crystal; symmetry; system; measured; method; remark; result
trigonal CdZn2Mg3Se6; P31m; -; -; r2SCAN+D4; -; lowest Γ-point phonon frequency excluding acoustic modes (imaginary reported as negative) 50.37 cm-1
trigonal ordered CuGa0.5Al0.5O2; P-3m1; under biaxial strain of -3% in the (0001) plane; -; DFT-HSE06; -; calculated minimum vertical band gap 3.817 eV
tetragonal PbZnLa6C2; P4/mmm; -; -; PBE+D3; -; V/N 28.1 Å³/atom
tetragonal Ni2Y5Sb; I4/mcm; -; -; DFT-PBE; -; "a-axis length 7.653 Å; lattice constant c 13.38 Å"
SnZrP2Cl2; -; 2D slab; -; DFT (LDA); doubtful; electron affinity χ 5.59 eV
orthorhombic VTaZrSc; Pmm2; -; -; DFT-PBEsol; -; V/N 18.5 Å³/atom
orthorhombic tin(II) telluride; Pnma; -; SnTe (NaCl type, Fm-3m): bulk modulus 42 GPa (mean cation polyhedral modulus, equals crystal's by symmetry); rVV10; -; bulk elastic modulus 24 GPa
D022 Pd3Nb; I4/mmm; -; -; DFT-PBE; -; "ab-plane ρ × λ 11.52 10⁻¹⁶ Ω m²; ρλ product along [001] 19.41 10⁻¹⁶ Ω m²"
orthorhombic HfGe3O8; Immm; with the lattice vectors of HfTi3O8; -; DFT-PBE; -; "nearest-neighbor distance averaged over all atoms 1.951 Å; average nearest-neighbor distance at the 6-coordinate Ge site 1.978 Å"
KF; Fm-3m; +1.2% biaxial strain in the (111) plane; unstrained KF (Fm-3m): band gap 10.8 eV; PBE0; -; calculated band gap 8.66 eV
rhombohedral ordered K0.5Li0.5NbO3; R3; -; -; MACE-MPA-0 (machine-learned potential); without LO-TO splitting; highest-frequency Γ mode without LO–TO splitting 864 cm-1
Fe4CoPt3; I4/mmm; -; -; DFT-r2SCAN; -; magnetic moment per atom 1.89 μB per atom
ZrSi3O8; Cmmm; -; -; DFT-PBE; -; calculated minimum vertical band gap 2.928 eV
orthorhombic AlB3N2P2; Pmm2; -; -; rev-vdW-DF2; -; ΔE_f -0.27 eV per atom
monoclinic NiPdPtFe; P2/m; -; -; PET-OMat-S (machine-learned potential); -; ΔE_f -0.13 eV per atom
orthorhombic GaInCdS4; P222; -; GaInCdS4 (phase not stated): smallest direct gap 2.85 eV (single crystal, 77 K, optical absorption edge); DFT-r2SCAN; -; calculated minimum vertical band gap 1.998 eV
monoclinic NbTi2HfSi8; Pm; -; -; DFT-r2SCAN; -; ΔE_f -0.51 eV per atom
rhombohedral ordered Ga0.25Al0.75P0.75As0.25; R3m; -; -; DFT-PBEsol; -; V/N 21.0 Å³/atom
PdNi3Ge4; Pm; -; -; DFT-r2SCAN; doubtful: it includes the strain energy of another functional's geometry; ΔE_f -0.30 eV per atom
rhombohedral ordered NiGe0.125Si0.875; R3; -; -; vdW-DF-cx; -; calculated band gap 0.00 eV
trigonal ordered Mg0.25Cd0.75Se0.5Te0.5; P3m1; -; -; DFT (LDA); -; hole conductivity effective mass (directional harmonic mean) 0.266 m_e
MgZnCl4; I41/amd; -; -; DFT-PBE; -; m_e* 0.30 m_e
BaSrHfZrO6; Pmmm; -; -; DFT-PBEsol; doubtful; hole conductivity effective mass (directional harmonic mean) 1.196 m_e
monoclinic ordered Sn0.25Ge0.75O2; C2/m; under biaxial strain of -1% in the (001) plane; -; DFT-r2SCAN; -; calculated band gap 1.67 eV